Within r²SCAN+rVV10, C16H8Br2O4 (C2/c) is found to have an energy offset between the first and second valence bands of 0.00 eV.
Within DFT (r2SCAN), Ba3O8Ta2 (R-3m) is found to have an energy offset between the first and second valence bands of 0.00 eV.
Within DFT (r2SCAN), double perovskite La2NaO6Ta is found to have an energy offset between the first and second valence bands of 0.00 eV.
Within DFT (r2SCAN), Li14P2O3N6 (P-3) is found to have an energy offset between the first and second valence bands of 0.00 eV.
Within DFT (r2SCAN), Mg6PdO8 (Fm-3m) is found to have an energy offset between the first and second valence bands of 0.00 eV.
ZnV2O6 (C2/c) was studied in DFT (r2SCAN), where its energy offset between the first and second valence bands equals 0.12 eV.
Within DFT (r2SCAN), AgSbSe2 (C2/c) is found to have an energy offset between the first and second valence bands of 0.16 eV.
Within DFT (r2SCAN), FH2Na3 (C2/c) is found to have an energy offset between the first and second valence bands of 0.15 eV.
K3PmTe6Y2 (C2/m) was studied in r²SCAN+rVV10, where its energy offset between the first and second valence bands equals 0.00 eV.
Sr2ScNbO6 (C2/m) was studied in DFT (r2SCAN), where its energy offset between the first and second valence bands equals 0.08 eV.
ordered Rb1.5Li0.5CeSe3 (C2/m) was studied in r²SCAN+rVV10, where its energy offset between the first and second valence bands equals 0.00 eV.
CCl2NOP (P2_1/c) was studied in r²SCAN+rVV10, where its energy offset between the first and second valence bands equals 0.04 eV.
Within r²SCAN+rVV10, C12H19BO3 (P-1) is found to have an energy offset between the first and second valence bands of 0.05 eV.
Within r²SCAN+rVV10, Cl5Fr4Tl (I4) is found to have an energy offset between the first and second valence bands of 0.68 eV.
Within r²SCAN+rVV10, Janus SSeSn (P3m1) is found to have an energy offset between the first and second valence bands of 0.00 eV.
Br2HgO2Sr2 (C2/m) was studied in DFT (r2SCAN), where its energy offset between the first and second valence bands equals 0.00 eV.
Within DFT (r2SCAN), Al2B28Sc (P1) is found to have an energy offset between the first and second valence bands of 0.77 eV.
Within DFT (r2SCAN), Rh3TlSnS2 (R-3m) is found to have an energy offset between the first and second valence bands of 0.00 eV.
RbTlGa2Cl8 (R-3) was studied in r²SCAN+rVV10, where its energy offset between the first and second valence bands equals 0.16 eV.
C3Ca2MgO9 (P31c) was studied in DFT (r2SCAN), where its energy offset between the first and second valence bands equals 0.00 eV.
Within DFT (r2SCAN), Ba3MoO9Y2 (P-3m1) is found to have an energy offset between the first and second valence bands of 0.02 eV.
Within r²SCAN+rVV10, C10H12Br4N2Pb (C2/m) is found to have an energy offset between the first and second valence bands of 0.00 eV.
Ga6O14Sr5 (P2_1/c) was studied in DFT (r2SCAN), where its energy offset between the first and second valence bands equals 0.00 eV.
TbMoO4F (P21/c) was studied in DFT (r2SCAN), where its energy offset between the first and second valence bands equals 0.02 eV.
Within r²SCAN+rVV10, BaIn2La2Se7 (Pbam) is found to have an energy offset between the first and second valence bands of 0.04 eV.
Within r²SCAN+rVV10, RbKB2Br8 (R-3) is found to have an energy offset between the first and second valence bands of 0.00 eV.
NH4(HF)3F (R3c) was studied in r²SCAN+rVV10, where its energy offset between the first and second valence bands equals 0.00 eV.
Within DFT (r2SCAN), Cr2O8PbTl2 (R-3m) is found to have an energy offset between the first and second valence bands of 0.37 eV.
Within r²SCAN+rVV10, Br2Cl4K2Se (I4/mmm) is found to have an energy offset between the first and second valence bands of 0.59 eV.
Pa2Pb3Se8 (C2/m) was studied in r²SCAN+rVV10, where its energy offset between the first and second valence bands equals 0.07 eV.
ordered Rb0.5Na0.5MgAs (P4mm) was studied in r²SCAN+rVV10, where its energy offset between the first and second valence bands equals 0.00 eV.
H2KSe2Tl (I4/m) was studied in DFT (r2SCAN), where its energy offset between the first and second valence bands equals 0.14 eV.